Formula, System, Functional, Remark, a_iso(¹⁷O) [MHz], Electron–nuclear dipolar coupling constant T for ¹⁷O (A∥ = A_iso + 2T) [MHz], ¹⁷O quadrupole coupling constant [MHz], Local spin population from Voronoi analysis [electrons]
low quartz (silicon dioxide), "Cr_Si, charge -1, spin 3/2, about C2 symmetry, nucleus: O with 1 Si at 1.58 Å and 1 Cr at 1.83 Å, 1.83 Å from the atom with the most spin, mean of 2 alike", PBEsol on HSE06 geometries, -, 0.70, 2.10, -3.82, 0.056
monoclinic hafnium dioxide, "Moᵢ, charge -3, spin 1/2, about C1 symmetry, nucleus: O with 4 Hf at 2.11 to 2.25 Å, 3.63 Å from the atom with the most spin", PBEsol on HSE06 geometries, this charge is never the stable one, -7.12, -2.31, -0.88, 0.038